Computed values

compound & space group & functional & result \\
\hline
hexagonal Zr2SnN & No. 194 & r²SCAN & density 7.563 g/cm³; mean distance to the nearest neighbour 2.480 Å; lattice constant a 3.305 Å; lattice constant c 14.63 Å; mean distance from the Zr site to its 3 nearest neighbours 2.283 Å \\
Mo2Sn3Pb & Fmm2 & r²SCAN & density 9.831 g/cm³; mean distance to the nearest neighbour 2.852 Å; lattice constant a 5.441 Å; lattice constant b 9.731 Å; lattice constant c 9.636 Å; mean distance from Sn to its 15 nearest neighbours 3.314 Å \\